Calculated properties

Crystal & Case & Method & Remark & Result \\
\hline
free pair of neutral carbon and sulfur atoms & lowest electronic state found, relative to the separate atoms & scalar-relativistic PBE0 & not checked against measurements & interaction energy ΔE_int at 0.07 Å 12348.4 eV; interaction energy ΔE_int at 0.1 Å 7316.6 eV; interaction energy ΔE_int at 0.125 Å 5146.8 eV; interaction energy ΔE_int at 0.2 Å 2316.9 eV; interaction energy ΔE_int at 0.25 Å 1509.4 eV; interaction energy ΔE_int at 0.3 Å 1016.2 eV \\
free pair of neutral gallium and bismuth atoms & lowest electronic state found, relative to the separate atoms & scalar-relativistic PBE0 & not checked against measurements; lacks spin-orbit coupling, which matters here & interaction energy ΔE_int at 1.1 Å 134.1 eV; interaction energy ΔE_int at 1.2 Å 84.75 eV; interaction energy ΔE_int at 1.3 Å 54.16 eV; interaction energy ΔE_int at 1.4 Å 34.78 eV; interaction energy ΔE_int at 1.5 Å 22.27 eV; interaction energy ΔE_int at 1.6 Å 14.09 eV \\
free pair of neutral germanium and iodine atoms & lowest electronic state found, relative to the separate atoms & scalar-relativistic CCSD(T) & not checked against measurements & interaction energy ΔE_int at 1.4 Å 36.45 eV; interaction energy ΔE_int at 1.5 Å 23.83 eV; interaction energy ΔE_int at 1.6 Å 15.07 eV; interaction energy ΔE_int at 1.8 Å 4.775 eV; interaction energy ΔE_int at 2 Å -0.042 eV; interaction energy ΔE_int at 2.2 Å -2.129 eV \\
free pair of neutral ruthenium and tellurium atoms & lowest electronic state found, relative to the separate atoms & scalar-relativistic r2SCAN & not checked against measurements & interaction energy ΔE_int at 0.8 Å 638.1 eV; interaction energy ΔE_int at 0.9 Å 402.2 eV; interaction energy ΔE_int at 1 Å 260.4 eV; interaction energy ΔE_int at 1.1 Å 170.3 eV; interaction energy ΔE_int at 1.2 Å 110.6 eV; interaction energy ΔE_int at 1.3 Å 71.65 eV \\
an isolated pair of neutral F and Lu atoms & lowest electronic state found, relative to the separate atoms & scalar-relativistic MP2 & not checked against measurements & interaction energy ΔE_int at 0.5 Å 924.0 eV; interaction energy ΔE_int at 0.6 Å 500.6 eV; interaction energy ΔE_int at 0.7 Å 275.5 eV; interaction energy ΔE_int at 0.8 Å 155.1 eV; interaction energy ΔE_int at 0.9 Å 89.45 eV; interaction energy ΔE_int at 1 Å 52.31 eV \\
free pair of neutral zirconium and rhenium atoms & lowest electronic state found, relative to the separate atoms & scalar-relativistic CCSD(T) & not checked against measurements; lacks spin-orbit coupling, which matters here & interaction energy ΔE_int at 1.1 Å 133.2 eV; interaction energy ΔE_int at 1.2 Å 79.79 eV; interaction energy ΔE_int at 1.3 Å 46.66 eV; interaction energy ΔE_int at 1.4 Å 26.01 eV; interaction energy ΔE_int at 1.5 Å 13.27 eV; interaction energy ΔE_int at 1.6 Å 5.624 eV \\
free pair of neutral helium and indium atoms & lowest electronic state found, relative to the separate atoms & scalar-relativistic MP2 & not checked against measurements & interaction energy ΔE_int at 0.3 Å 863.1 eV; interaction energy ΔE_int at 0.35 Å 594.9 eV; interaction energy ΔE_int at 0.4 Å 419.8 eV; interaction energy ΔE_int at 0.45 Å 303.8 eV; interaction energy ΔE_int at 0.5 Å 225.5 eV; interaction energy ΔE_int at 0.6 Å 132.9 eV \\
free pair of neutral silicon and sulfur atoms & lowest electronic state found, relative to the separate atoms & scalar-relativistic MP2 & not checked against measurements; less sure, as one determinant describes the pair poorly & interaction energy ΔE_int at 0.35 Å 1457.8 eV \\
free pair of neutral carbon and yttrium atoms & lowest electronic state found, relative to the separate atoms & scalar-relativistic r2SCAN & not checked against measurements & interaction energy ΔE_int at 0.4 Å 968.2 eV; interaction energy ΔE_int at 0.45 Å 701.1 eV; interaction energy ΔE_int at 0.5 Å 520.7 eV; interaction energy ΔE_int at 0.6 Å 304.4 eV; interaction energy ΔE_int at 0.7 Å 183.4 eV; interaction energy ΔE_int at 0.8 Å 109.5 eV \\
free pair of neutral selenium and zirconium atoms & lowest electronic state found, relative to the separate atoms & scalar-relativistic ωB97M-V & not checked against measurements & interaction energy ΔE_int at 1.3 Å 48.50 eV; interaction energy ΔE_int at 1.4 Å 31.45 eV; interaction energy ΔE_int at 1.5 Å 19.18 eV; interaction energy ΔE_int at 1.6 Å 10.56 eV; interaction energy ΔE_int at 1.8 Å 0.851 eV; interaction energy ΔE_int at 2 Å -3.225 eV \\
free pair of neutral selenium and gold atoms & lowest electronic state found, relative to the separate atoms & scalar-relativistic Hartree-Fock & not checked against measurements & interaction energy ΔE_int at 1.4 Å 34.87 eV; interaction energy ΔE_int at 1.5 Å 21.82 eV; interaction energy ΔE_int at 1.6 Å 13.37 eV; interaction energy ΔE_int at 1.8 Å 4.354 eV; interaction energy ΔE_int at 2 Å 0.678 eV; interaction energy ΔE_int at 2.2 Å -0.661 eV \\
free pair of neutral lithium and rhodium atoms & lowest electronic state found, relative to the separate atoms & scalar-relativistic r2SCAN & not checked against measurements & interaction energy ΔE_int at 0.1 Å 9136.7 eV; interaction energy ΔE_int at 0.125 Å 6292.1 eV; interaction energy ΔE_int at 0.15 Å 4553.9 eV; interaction energy ΔE_int at 0.2 Å 2672.2 eV; interaction energy ΔE_int at 0.25 Å 1733.6 eV; interaction energy ΔE_int at 0.3 Å 1173.3 eV \\
an isolated pair of neutral N and O atoms & lowest electronic state found, relative to the separate atoms & scalar-relativistic CCSD(T) & not checked against measurements & interaction energy ΔE_int at 0.6 Å 68.80 eV; interaction energy ΔE_int at 0.7 Å 29.54 eV; interaction energy ΔE_int at 0.8 Å 10.09 eV; interaction energy ΔE_int at 0.9 Å -0.038 eV; interaction energy ΔE_int at 1 Å -4.577 eV \\
free pair of neutral hydrogen and bismuth atoms & lowest electronic state found, relative to the separate atoms & scalar-relativistic MP2 & not checked against measurements & interaction energy ΔE_int at 0.3 Å 568.3 eV; interaction energy ΔE_int at 0.35 Å 395.2 eV; interaction energy ΔE_int at 0.4 Å 281.6 eV; interaction energy ΔE_int at 0.45 Å 204.7 eV \\
free pair of neutral sodium and arsenic atoms & lowest electronic state found, relative to the separate atoms & scalar-relativistic ωB97M-V & not checked against measurements & interaction energy ΔE_int at 0.5 Å 734.6 eV; interaction energy ΔE_int at 0.6 Å 433.3 eV; interaction energy ΔE_int at 0.7 Å 258.9 eV; interaction energy ΔE_int at 0.8 Å 153.8 eV; interaction energy ΔE_int at 0.9 Å 93.24 eV; interaction energy ΔE_int at 1 Å 58.50 eV \\
an isolated pair of neutral B and V atoms & lowest electronic state found, relative to the separate atoms & scalar-relativistic CCSD(T) & not checked against measurements & interaction energy ΔE_int at 0.8 Å 54.53 eV; interaction energy ΔE_int at 1 Å 17.90 eV; interaction energy ΔE_int at 1.1 Å 10.13 eV; interaction energy ΔE_int at 1.2 Å 5.521 eV; interaction energy ΔE_int at 1.3 Å 2.565 eV; interaction energy ΔE_int at 1.4 Å 0.817 eV \\
free pair of neutral yttrium and mercury atoms & lowest electronic state found, relative to the separate atoms & scalar-relativistic ωB97M-V & not checked against measurements & interaction energy ΔE_int at 0.8 Å 696.7 eV; interaction energy ΔE_int at 0.9 Å 426.0 eV; interaction energy ΔE_int at 1 Å 266.5 eV; interaction energy ΔE_int at 1.1 Å 171.1 eV; interaction energy ΔE_int at 1.2 Å 112.4 eV; interaction energy ΔE_int at 1.3 Å 75.05 eV \\
an isolated pair of neutral Ne and Ga atoms & lowest electronic state found, relative to the separate atoms & scalar-relativistic PBE0 & not checked against measurements & interaction energy ΔE_int at 2.8 Å 0.041 eV \\
free pair of neutral hydrogen and platinum atoms & lowest electronic state found, relative to the separate atoms & scalar-relativistic r2SCAN & not checked against measurements; lacks spin-orbit coupling, which matters here & interaction energy ΔE_int at 1 Å 4.098 eV; interaction energy ΔE_int at 1.1 Å 0.409 eV; interaction energy ΔE_int at 1.2 Å -1.735 eV; interaction energy ΔE_int at 1.3 Å -2.911 eV \\
free pair of neutral zirconium and molybdenum atoms & lowest electronic state found, relative to the separate atoms & scalar-relativistic PBE0 & not checked against measurements & interaction energy ΔE_int at 0.7 Å 821.7 eV; interaction energy ΔE_int at 0.8 Å 503.1 eV; interaction energy ΔE_int at 0.9 Å 304.8 eV; interaction energy ΔE_int at 1 Å 183.2 eV; interaction energy ΔE_int at 1.1 Å 110.0 eV; interaction energy ΔE_int at 1.2 Å 65.51 eV \\
free pair of neutral phosphorus and chromium atoms & lowest electronic state found, relative to the separate atoms & scalar-relativistic PBE0 & not checked against measurements & interaction energy ΔE_int at 0.2 Å 6982.4 eV; interaction energy ΔE_int at 0.25 Å 4472.4 eV; interaction energy ΔE_int at 0.3 Å 2963.4 eV; interaction energy ΔE_int at 0.35 Å 2008.6 eV; interaction energy ΔE_int at 0.4 Å 1410.2 eV; interaction energy ΔE_int at 0.45 Å 1023.1 eV \\
free pair of neutral iodine and xenon atoms & lowest electronic state found, relative to the separate atoms & scalar-relativistic ωB97M-V & not checked against measurements & interaction energy ΔE_int at 1.4 Å 83.58 eV; interaction energy ΔE_int at 1.5 Å 60.02 eV; interaction energy ΔE_int at 1.6 Å 43.19 eV; interaction energy ΔE_int at 1.8 Å 22.89 eV; interaction energy ΔE_int at 2 Å 12.10 eV; interaction energy ΔE_int at 2.2 Å 6.232 eV \\
an isolated pair of neutral Se and Ba atoms & lowest electronic state found, relative to the separate atoms & scalar-relativistic ωB97M-V & not checked against measurements & interaction energy ΔE_int at 0.7 Å 922.8 eV; interaction energy ΔE_int at 0.8 Å 559.0 eV; interaction energy ΔE_int at 0.9 Å 352.3 eV; interaction energy ΔE_int at 1 Å 232.2 eV; interaction energy ΔE_int at 1.1 Å 157.6 eV; interaction energy ΔE_int at 1.2 Å 108.3 eV \\
free pair of neutral sodium and silicon atoms & lowest electronic state found, relative to the separate atoms & scalar-relativistic ωB97M-V & not checked against measurements & interaction energy ΔE_int at 0.8 Å 94.80 eV; interaction energy ΔE_int at 0.9 Å 58.91 eV; interaction energy ΔE_int at 1 Å 38.26 eV; interaction energy ΔE_int at 1.1 Å 25.92 eV; interaction energy ΔE_int at 1.2 Å 18.21 eV; interaction energy ΔE_int at 1.3 Å 13.16 eV \\